{"formula": "NaIn2NpBr6", "sg": "R3", "xc": "r2SCAN+U", "field gradient Vzz (Na) [×10²¹ V/m²]": 0.168, "field gradient's asymmetry (Na)": 0.00, "quadrupole coupling size (Na) [MHz]": 0.422, "highest NQR line (Na) [MHz]": 0.211}